Q: What does DD-PBE0 on HSE06 geometries give for Hᵢ in alpha-alumina (R3̄c) (charge 0, spin 1/2, about S6 symmetry, nucleus: Al with 6 O at 1.85 to 1.98 Å, 2.77 Å from the atom with the most spin, mean of 6 alike) (remark: this charge is never the stable one; the isotropic part lacks core polarization)?
A: The isotropic component of the aluminum-27 hyperfine interaction is -2.56 MHz and the ²⁷Al anisotropic hyperfine constant b (A∥ = a + 2b) is 0.70 MHz.